Calculated properties

crystal	symmetry	system	theory	remark	result
ordered Hf$_{0.5}$Zr$_{0.5}$O$_2$	Pc, No. 7	Mn-on-Hf substitution (Mn$_{\mathrm{Hf}}$), polar orthorhombic phase, Hf and Zr in alternate (001) planes, charge -1, spin 2, about C1 symmetry, nucleus: O with 2 Zr at 1.97 to 2.09 Å and 1 Mn at 2.12 Å, 2.12 Å from the atom with the most spin	r²SCAN on HSE06 geometries	in a test radical the isotropic part was over 25% off the all-electron value	a$_{iso}$(¹⁷O) -15.2 MHz; A$_{dip}$(¹⁷O) (A∥ = A$_{iso}$ + 2A_dip) -2.74 MHz
cubic yttrium oxide	Ia$\bar{3}$, No. 206	Hf-H pair (Hf$_{\mathrm{Y}}$–H$_{\mathrm{i}}$), charge -1, spin 1/2, on the Y site with 6 O at a mean 2.28 Å, about C1 symmetry, nucleus: O with 4 Y at 2.22 to 2.29 Å, 4.46 Å from the atom with the most spin	hybrid DFT (HSE06)	-	a$_{iso}$(¹⁷O) -14.4 MHz; A$_{dip}$(¹⁷O) (A∥ = A$_{iso}$ + 2A_dip) -3.46 MHz; ¹⁷O C$_Q$ -0.91 MHz; asymmetry parameter η 0.85; atomic spin population (Voronoi partitioning) 0.065 electrons; local s-channel spin population (PAW-sphere projection) 0.002 electrons
sapphire (alumina)	-	Zn-Zn pair (Zn$_{\mathrm{Al}}$–Zn$_{\mathrm{Al}}$), charge 0, spin 1, about Ci symmetry, nucleus: O with 3 Al at 1.83 to 1.94 Å and 1 Zn at 1.91 Å, 3.01 Å from the atom with the most spin, mean of 2 alike	PBEsol on HSE06 geometries	HSE06, which gave the structure, may spread the hole too far	a$_{iso}$(¹⁷O) -3.75 MHz; A$_{dip}$(¹⁷O) (A∥ = A$_{iso}$ + 2A_dip) -5.63 MHz; ¹⁷O C$_Q$ 2.55 MHz; atomic spin population (Voronoi partitioning) 0.067 electrons
monoclinic HfO2	P21/c	Sr on Hf's site next to W on Hf's site, charge -2, spin 1, about C1 symmetry, nucleus: O with 1 W at 1.97 Å, 1 Hf at 2.00 Å and 1 Sr at 2.43 Å, 1.97 Å from the atom with the most spin	DD-PBE0 on HSE06 geometries	-	a$_{iso}$(¹⁷O) 0.92 MHz; A$_{dip}$(¹⁷O) (A∥ = A$_{iso}$ + 2A_dip) -2.77 MHz; ¹⁷O C$_Q$ -3.00 MHz; atomic spin population (Voronoi partitioning) 0.070 electrons
monoclinic ZrO2	P21/c	La on Zr's site next to Ta on Zr's site, charge -1, spin 1/2, about C1 symmetry, nucleus: O with 3 Zr at 2.09 to 2.36 Å, 1 Ta at 2.23 Å and 1 O at 2.39 Å, 2.23 Å from the atom with the most spin	PBEsol on HSE06 geometries	-	a$_{iso}$(¹⁷O) 0.78 MHz; A$_{dip}$(¹⁷O) (A∥ = A$_{iso}$ + 2A_dip) -2.97 MHz; atomic spin population (Voronoi partitioning) 0.034 electrons
tetragonal hafnium silicate	I4$_1$/amd, No. 141	Mn-on-Hf substitution (Mn$_{\mathrm{Hf}}$), charge +2, spin 5/2, about Cs symmetry, nucleus: O with 1 Si at 1.66 Å, 1 Mn at 1.85 Å and 1 Hf at 2.21 Å, 1.85 Å from the atom with the most spin	PBEsol on HSE06 geometries	-	a$_{iso}$(¹⁷O) 0.21 MHz; A$_{dip}$(¹⁷O) (A∥ = A$_{iso}$ + 2A_dip) 2.44 MHz; atomic spin population (Voronoi partitioning) 0.013 electrons
low quartz (silica)	-	Ga-P pair (Ga$_{\mathrm{Si}}$–P$_{\mathrm{Si}}$), charge +1, spin 1/2, about C1 symmetry, nucleus: O with 2 Si at 1.59 to 1.64 Å, 2.59 Å from the atom with the most spin	hybrid DFT (HSE06)	HSE06, which gave the structure, may spread the hole too far	a$_{iso}$(¹⁷O) -1.34 MHz; A$_{dip}$(¹⁷O) (A∥ = A$_{iso}$ + 2A_dip) -6.88 MHz; ¹⁷O C$_Q$ -5.13 MHz; asymmetry parameter η 0.24; atomic spin population (Voronoi partitioning) 0.035 electrons; local s-channel spin population (PAW-sphere projection) 0.001 electrons
rutile germanium dioxide	-	Ru-on-Ge substitution (Ru$_{\mathrm{Ge}}$), charge 0, spin 1, about D2h symmetry, nucleus: O with 2 Ge at 1.88 Å and 1 Ru at 1.95 Å, 1.95 Å from the atom with the most spin, mean of 2 alike	r²SCAN on HSE06 geometries	in a test radical the isotropic part was over 25% off the all-electron value	a$_{iso}$(¹⁷O) -3.77 MHz; A$_{dip}$(¹⁷O) (A∥ = A$_{iso}$ + 2A_dip) -5.03 MHz
tetragonal zirconium silicate	I4$_1$/amd, No. 141	N-on-O substitution (N$_{\mathrm{O}}$), charge +3, spin 1, about C1 symmetry, nucleus: O with 1 Si at 1.63 Å and 2 Zr at 2.17 to 2.23 Å, 2.95 Å from the atom with the most spin	PBEsol on HSE06 geometries	this charge is never the stable one; a lower, rearranged state exists	a$_{iso}$(¹⁷O) -1.88 MHz; A$_{dip}$(¹⁷O) (A∥ = A$_{iso}$ + 2A_dip) -1.67 MHz; ¹⁷O C$_Q$ -2.23 MHz; atomic spin population (Voronoi partitioning) 0.019 electrons
rutile TiO2	P42/mnm	Mg on Ti's site next to Mg on Ti's site, charge -1, spin 1/2, about C1 symmetry, nucleus: O with 3 Ti at 1.90 to 2.01 Å, 2.53 Å from the atom with the most spin	PBEsol on HSE06 geometries	this charge is never the stable one	a$_{iso}$(¹⁷O) -3.18 MHz; A$_{dip}$(¹⁷O) (A∥ = A$_{iso}$ + 2A_dip) -3.56 MHz; atomic spin population (Voronoi partitioning) 0.021 electrons
rocksalt magnesium oxide	-	Cu-on-Mg substitution (Cu$_{\mathrm{Mg}}$), charge 0, spin 1/2, about D4h symmetry, nucleus: O with 5 Mg at 2.06 to 2.10 Å and 1 Cu at 2.16 Å, 2.16 Å from the atom with the most spin, mean of 4 alike	hybrid DFT (HSE06)	-	a$_{iso}$(¹⁷O) -9.25 MHz; A$_{dip}$(¹⁷O) (A∥ = A$_{iso}$ + 2A_dip) -4.62 MHz; ¹⁷O C$_Q$ -1.02 MHz; asymmetry parameter η 0.16; atomic spin population (Voronoi partitioning) 0.020 electrons; local s-channel spin population (PAW-sphere projection) 0.001 electrons
bixbyite In2O3	Ia-3	Al on In's site next to Mo on In's site, charge +2, spin 1/2, on the In site with 6 O at a mean 2.18 Å and the In site with 6 O at a mean 2.19 Å, about C1 symmetry, nucleus: O with 1 Mo at 1.94 Å and 3 In at 2.28 to 2.38 Å, 1.94 Å from the atom with the most spin	hybrid DFT (HSE06)	-	a$_{iso}$(¹⁷O) -1.78 MHz; A$_{dip}$(¹⁷O) (A∥ = A$_{iso}$ + 2A_dip) -7.61 MHz; ¹⁷O C$_Q$ 2.43 MHz; asymmetry parameter η 0.28; atomic spin population (Voronoi partitioning) 0.047 electrons; p-orbital spin population in the atom's PAW sphere 0.020 electrons